First-principles data

the gas-phase ion-pair formation e⁻ + ZrCl4(PH3) → ZrCl4⁻ + PH3⁺ + e⁻ by ωB97M-V//ωB97X-D3(BJ) (remark: not checked against measurements) => reaction threshold energy from thermochemistry at 0 K 8.53 eV
Cl-covered Si(001)-2×1, reaction GeH2(g) + Cl* → GeH2Cl* (insertion in a surface bond) at a surface Si atom, 2.36 nm² cell by ωB97M-V//r²SCAN+rVV10 (remark: not checked against measurements) => E_ads before reaction (negative = bound) -0.38 eV, energy of reaction, from isolated reactants to product -1.71 eV